Calculated properties

Pd3B contact to AlGaN2 (10-10) / r2SCAN / interfacial energy γ 1.73 J/m²
HfC contact to 4H-SiC (000-1) / r2SCAN / interfacial energy γ 1.71 J/m²